| Compound | Symmetry | Case | Method | Remark | Result |
|---|---|---|---|---|---|
| cooperite (platinum monosulfide) | - | (110)-plane biaxial strain: -1.6% | GFN1-xTB (tight binding) | doubtful: it relaxed to a cell whose proportions differ from the given one's by over 8% | strain energy 2.841 meV atom⁻¹; average in-plane stress (tensile positive) -1.531 GPa |
| W6AlSi | Pm-3 | - | r2SCAN | - | cell length a 4.942 angstrom; D_calc 15.93 g cm⁻³; mean distance to the closest neighbouring atom 2.536 angstrom |
| Ta2WVP4 | P-6m2 | - | r2SCAN | - | D_calc 10.08 g cm⁻³; mean distance to the closest neighbouring atom 2.456 angstrom; cell length a 3.258 angstrom; unit-cell parameter c 12.91 angstrom; average nearest-neighbor distance at the 6-coordinate V site 2.406 angstrom |
| Nb2Pd3 | Immm | -1.5% strain applied along the [010] axis | WC | - | N(E) within ~0.2 eV of E_F 0.724 states/eV per atom |